DFT results

When a Zn atom (bonded to 4 O; 3.28 Å from the defect) at interstitial H (charge -1; as a hydroxyl; nearest metals Zn at 2.3 Å, Zn at 2.5 Å, In at 2.8 Å, Zn at 3.3 Å and In at 3.3 Å) in amorphous In-Zn-O with In:Zn = 1:1 is calculated with LAK on r2SCAN geometries (remark: such values missed their lab check; a learned potential made the glass; it may ionize in a larger cell; metals trap two of the electrons, and in HSE06 such forms are almost never as stable as charge +1), the QCC C_Q for Zn-67 is 33.5 MHz. When γ-InSe (R3m) with N on 3.12% of the Se sites (5.3×10²⁰ cm⁻³) (bulk layered crystal, periodic array of neutral dopants, site beside 3 In (in its layer's upper half, along z), at the undoped r2SCAN+rVV10 lattice, site symmetry 3m, no spin-orbit coupling) is calculated with LAK on r2SCAN+rVV10 geometries (remark: not checked against measurements; another form is close in energy, and other methods may prefer it; its carriers are neither clearly free nor bound; the valence band edge is ill-defined), the calculated average energy above Ev of the dopant-induced gap band in the minority-spin channel is 0.16 eV, the calculated E_min − EV for the minority-spin impurity band in the band gap is 0.06 eV, the calculated highest energy of the dopant-induced gap band in the minority spin channel with respect to the VBM is 0.31 eV, the occupancy of the minority-spin in-gap impurity band is 2 %, the percentage nitrogen character of the dopant-induced in-gap band in the minority spin channel is 38 % and the in-gap IB weight on the NN atoms of N (minority spin, ↓) is 10 %. We ran DD-RSH-CAM on an interstitial Na atom (Na_{i}) in Bi3SbTe6 in R-3m, no. 166 (ordered alloy) (remark: a lower state may be missing; this method missed its lab check) and found that its highest stable charge state is 1 e and its lowest value of q among the stable charge states is 0.00 e. When the MoOCl4/monoclinic ZrO2(-111) adsorption system, bare surface (non-dissociative adsorption, θ = 0.75 nm⁻²) is calculated with rev-vdW-DF2//r2SCAN+rVV10 (remark: not checked against measurements; partly dissociated, with a bond stretched by over 18%), the ΔE_ads (negative means binding) is -2.61 eV. When a Si vacancy (charge -3; spin moment 1 μB; 6.4 Å into the 4H-SiC from the interface at the C face (000-1) of 4H-SiC; nearest its centre are C at 2.1 Å, C at 2.1 Å and C at 2.1 Å) in a stack of 4H-SiC/SiO2 heterostructure formed on the polar faces is calculated with PBEsol on HSE06 geometries (remark: atoms' shifts narrowly missed their lab check; one small model of the interface), the initial-state contribution to the defect-induced Si 2p binding-energy shift ΔEB, averaged over 2 atoms at a distance of 3.1 Å from the defect center is -1.21 eV and the initial-state contribution to the defect-induced C 1s binding-energy shift of an atom 3.1 Å from the defect's center is -1.28 eV. We ran r2SCAN with semicore states on a Zn atom (bonded to 4 O at 1.93 to 1.99 Å) (the higher in coupling of 2 such) in amorphous Ga-Zn-O with Ga:Zn = 1:2 (undefected host, quenched structure no. 6) (remark: such values missed their lab check; a learned potential made the glass) and found that its QCC C_Q for Zn-67 is 10.8 MHz. We ran RPBE//r2SCAN+rVV10 on the reaction Ni* + F* + CH3OH(g) → Ni(OCH3)* + HF(g) at a top Ni atom (originally bonded to 5 F) on NiF2(110) (1.20 nm² cell) (remark: not checked against measurements) and found that its ligand uptake energy (negative = exothermic) is 0.20 eV. When Ga on Hf's site next to a vacancy of O in HfZrO4 in Pc (polar orthorhombic phase, Hf and Zr in alternate (001) planes, charge 0, spin 1/2, on the O site with 2 Hf and 1 Zr at a mean 2.11 Å, about C1 symmetry, nucleus: O with 1 Hf at 2.03 Å, 1 Ga at 2.05 Å and 1 Zr at 2.15 Å, 2.05 Å from the atom with the most spin) is calculated with HSE06 (remark: this charge is never the stable one), the isotropic ¹⁷O HFCC is -77.4 MHz, the ¹⁷O anisotropic hfi parameter (A∥ − a)/2 is -12.2 MHz, the ¹⁷O nuclear quadrupole coupling e²Qq/h is -2.55 MHz, the EFG asymmetry parameter η is 0.74, the N↑ − N↓ in the atom's Voronoi cell is 0.093 electrons and the net s-electron spin within the atom's projector augmented-wave sphere is 0.009 electrons.